First-principles data

Compound, Space group, Case, Method, Computed widest gap near the Fermi level [eV], Computed gap between filled and empty levels [eV], Interaction energy of the pair (negative for attraction) [eV]
triclinic ScAg5O9, "P1, triclinic", distant dopant pair, HSE06 hybrid DFT, 1.680, 1.680, -0.164